Q: What does PBEsol give for HfTi2VSi4 (Pmm2)?
A: The E_f is -0.50 eV atom⁻¹.

Q: What does PBE give for FeIrLi2O4 (R-3m) (remark: doubtful: the run may have ended in a false, metastable or unconverged electronic or spin state)?
A: The E_f is -1.19 eV atom⁻¹.

Q: What does revPBE give for SnTi2Ca3O9 (Cm) (remark: doubtful: it includes the strain energy of another functional's geometry)?
A: The E_f is -2.60 eV atom⁻¹.

Q: What does PET-MAD-S 1.6+D3(BJ) (machine-learned potential) give for ordered InP0.75As0.25 (Pm)?
A: The E_f is -0.35 eV atom⁻¹.

Q: What does PBE give for Ge15C (Amm2)?
A: The E_f is 0.15 eV atom⁻¹.

Task: estimate the PBEsol+D3(BJ) result for Ag3Cu5O4 (C2) (remark: doubtful: it includes the strain energy of another functional's geometry).
Answer: E_f -0.15 eV atom⁻¹

Q: What does r2SCAN+rVV10 give for ordered AgGa0.5Al0.5S2 (Ama2)?
A: The E_f is -0.72 eV atom⁻¹.

Q: What does LDA give for SbVS4 (P3m1) (remark: doubtful: it includes the strain energy of another functional's geometry)?
A: The E_f is -0.51 eV atom⁻¹.

Task: estimate the SevenNet-l3i5 (machine-learned potential) result for AlIn6Sb7 (R3).
Answer: E_f -0.12 eV atom⁻¹

Q: What does PBE give for Ga2S2Te (I4/mmm)?
A: The E_f is -0.01 eV atom⁻¹.

Q: What does PBE give for NbGaS2Se2 (P3m1) (remark: doubtful: it includes the strain energy of another functional's geometry)?
A: The E_f is -0.50 eV atom⁻¹.

Q: What does PBE+U give for InCr2Mo4O17 (P-3m1)?
A: The E_f is -1.86 eV atom⁻¹.